With rev-vdW-DF2, we obtain for the reaction CHCHO* + O* → CHCO* + OH* on Mo(111) (remark: this method missed its lab check) an activation barrier from the separately adsorbed reactants of 1.40 eV. With rev-vdW-DF2, we obtain for the BH₃* + F* → BH₂* + HF* step on the (0001) surface of Ru (remark: this method missed its lab check) an activation barrier from the separately adsorbed reactants of 1.08 eV.